| compound | space group | system | method | DOS near EF (about ±0.2 eV) [states/eV per atom] | strain energy Es [meV atom⁻¹] | half-trace of the in-plane stress tensor (compression negative) [GPa] |
|---|---|---|---|---|---|---|
| tetragonal Ga₅LuNi | No. 123 | +1.5% isotropic strain within the (001) plane | r2SCAN | 0.342 | 3.858 | 2.491 |